First-principles data

HfSeTe [P3m1], sheet, 3 layers by PBE+D3(BJ) -> mean NN distance 2.734 angstrom, separation of the outermost nuclei along the surface normal 16.14 angstrom, average layer-to-layer distance 6.381 angstrom
HZO (HfZrO4) [Pmmn, orthorhombic], (100)-oriented surface, 7.1 Å thin film by PBE -> valence band maximum below the vacuum level 6.06 eV
3R-tungsten disulfide, 2D sheet, number of layers: 1 by GLLB-SC -> electron band mass 0.31 mₑ
HfTaSi(110) [Fmmm, orthorhombic], 4.5 Å thin film by PBE -> density of states N(E) averaged over approximately E_F ± 0.2 eV 0.752 states/eV per atom
LaYP2O8 [I-4m2, tetragonal], neutral vacancy on the phosphorus sublattice (V_P) (site 2 of 2), 36-atom host supercell by r2SCAN (remark: doubtful) -> maximum local spin moment 1.177 μB
Pd2GeSi [Pmc2_1, orthorhombic], zinc dopant on a silicon site (Zn_Si), substitution level 1/8 by PBE -> density of states N(E) averaged over approximately E_F ± 0.4 eV 0.274 states/eV per atom
CoNiAl2 [P4/mmm, tetragonal], ruthenium dopant on a cobalt site (Ru_Co), substitution level 1/8 by MACE-MPA-0 (machine-learned potential) -> substitution energy -0.21 eV
SnGe [R-3m, rhombohedral] by PET-MAD-S 1.6 (machine-learned potential) -> atomic volume 29.0 A^3/atom